DFT results

At the rev-vdW-DF2 level, cyclo[C(CH2CH)CH(O)CHCHCHCH] adsorbed on Ru(10-11) (remark: this method missed its lab check) shows a formation energy referenced to gas-phase CH₄, H₂O and H₂ of 5.86 eV.